| Formula | Case | Functional | Remark | Result |
|---|---|---|---|---|
| dissociation of [TaF₂(OH)₄]⁻ into [TaOF₂(OH)₃]²⁻ and H⁺ in water | - | PBE0-D3(BJ)/SMD//B3LYP-D4 with 12 explicit outer waters | the same calculation in ωB97M-V/SMD missed its lab check; the method's mean absolute error on like measurements is 2.2 log units | pK_a at 25 °C 5.6 |
| H⁺ release by C₅H₁₀NO₄⁺ in water to form its conjugate base C₅H₉NO₄ | ligand, in any protonation state: L-glutamate | ωB97M-V/SMD//B3LYP-D4 with 12 explicit outer waters plus a DLPNO-CCSD(T) correction found without them | the method's mean absolute error on like measurements is 1.0 log units | pK_a at 25 °C 1.8 |
| H⁺ release by NH₄⁺ in water to form its conjugate base NH₃ | - | r2SCAN-D4/SMD//B3LYP-D4 with 12 explicit outer waters | the method's mean absolute error on like measurements is 2.0 log units | pK_a at 25 °C 6.6 |
| aqueous equilibrium HF ⇌ F⁻ + H⁺ | - | ωB97M-V/SMD//B3LYP-D4 with 12 explicit outer waters plus a DLPNO-CCSD(T) correction found without them | the method's mean absolute error on like measurements is 1.0 log units | pK_a at 25 °C 4.0 |
| dissociation of [VO₂(OH)₂]⁻ into [VO₃(OH)]²⁻ and H⁺ in water | - | ωB97M-V/C-PCM//B3LYP-D4 with no outer waters and a literature proton hydration energy | the same calculation in ωB97M-V/SMD missed its lab check | pK_a at 25 °C 20.5 |
| dissociation of [MoF₆(OH)]⁻ into [MoOF₆]²⁻ and H⁺ in water | - | PBE0-D3(BJ)/SMD//B3LYP-D4 with no outer waters and a literature proton hydration energy | the same calculation in ωB97M-V/SMD missed its lab check; the method's mean absolute error on like measurements is 4.1 log units | pK_a at 25 °C -10.0 |
| H⁺ release from [Pb(H₂O)₆]²⁺ yielding [Pb(OH)(H₂O)₄]⁺ + H₂O in water | - | PBE0-D3(BJ)/SMD//B3LYP-D4 with no outer waters and a literature proton hydration energy | the same calculation in ωB97M-V/SMD missed its lab check; the method's mean absolute error on like measurements is 4.1 log units | pK_a at 25 °C 7.4 |
| the aqueous equilibrium [CeCl2(H2O)7]⁺ ⇌ [CeCl2(OH)(H2O)5] + H2O + H⁺ | - | LC-ωPBE-D3(BJ)/SMD//B3LYP-D4 with no outer waters and a literature proton hydration energy | the same calculation in ωB97M-V/SMD missed its lab check; the method's mean absolute error on like measurements is 4.1 log units | pK_a at 25 °C 9.8 |
| reaction [Ni(C₂H₄NO₂)(H₂O)₄]⁺(aq) ⇌ [Ni(C₂H₄NO₂)(OH)(H₂O)₃](aq) + H⁺(aq) | ligand, in any protonation state: glycinate | ωB97M-V/C-PCM//B3LYP-D4 with no outer waters and a literature proton hydration energy | the same calculation in ωB97M-V/SMD missed its lab check | pK_a at 25 °C 12.3 |
| conversion of [TeO(OH)₂(H₂O)] to [TeO₂(OH)]⁻ in water by H⁺ dissociation coupled with H₂O elimination | - | ωB97M-V/SMD//B3LYP-D4 with no outer waters and a literature proton hydration energy | this method missed its lab check; the method's mean absolute error on like measurements is 4.1 log units | pK_a at 25 °C 6.8; ΔG° of reaction at 25 °C 38.7 kJ mol⁻¹ |
| reaction [Ru(C₆H₄O₂)(H₂O)₄]⁺(aq) ⇌ [Ru(C₆H₄O₂)(OH)(H₂O)₃](aq) + H⁺(aq) | ligand, in any protonation state: catecholate | ωB97M-V/SMD//B3LYP-D4 with no outer waters and a literature proton hydration energy | this method missed its lab check; the method's mean absolute error on like measurements is 4.1 log units | pK_a at 25 °C 0.8; ΔG° of reaction at 25 °C 4.6 kJ mol⁻¹ |
| the aqueous equilibrium [MoO(O2)2(H2O)2] ⇌ [MoO(O2)2(OH)]⁻ + H2O + H⁺ | ligand, in any protonation state: peroxide | ωB97M-V/SMD//B3LYP-D4 with no outer waters and a literature proton hydration energy | this method missed its lab check; the method's mean absolute error on like measurements is 4.1 log units | pK_a at 25 °C -4.0; ΔG° of reaction at 25 °C -23.1 kJ mol⁻¹ |
| conversion of [Al(OH)₃(H₂O)₂] to [Al(OH)₄]⁻ in water by H⁺ dissociation coupled with H₂O elimination | - | LC-ωPBE-D3(BJ)/SMD//B3LYP-D4 with no outer waters and a literature proton hydration energy | the same calculation in ωB97M-V/SMD missed its lab check; the method's mean absolute error on like measurements is 4.1 log units | pK_a at 25 °C 2.7 |
| reaction [Pd(OH)(H₂O)₃]⁺(aq) ⇌ [Pd(OH)₂(H₂O)₂](aq) + H⁺(aq) | - | ωB97M-V/SMD//B3LYP-D4 with no outer waters and a literature proton hydration energy | this method missed its lab check; the method's mean absolute error on like measurements is 4.1 log units | pK_a at 25 °C 2.8; ΔG° of reaction at 25 °C 15.8 kJ mol⁻¹ |
| protolytic equilibrium [Si(H₃SiO₄)(OH)₃] ⇌ [Si(H₂SiO₄)(OH)₃]⁻ + H⁺ in aqueous medium | ligand, in any protonation state: silicate | ωB97M-V/C-PCM//B3LYP-D4 with no outer waters and a literature proton hydration energy | the same calculation in ωB97M-V/SMD missed its lab check | pK_a at 25 °C 11.6 |
| aqueous equilibrium HCl ⇌ Cl⁻ + H⁺ | - | ωB97M-V/SMD//B3LYP-D4 with 12 explicit outer waters | the method's mean absolute error on like measurements is 1.1 log units; a species often fell apart among outer waters | pK_a at 25 °C -7.3; ΔG° of reaction at 25 °C -41.5 kJ mol⁻¹ |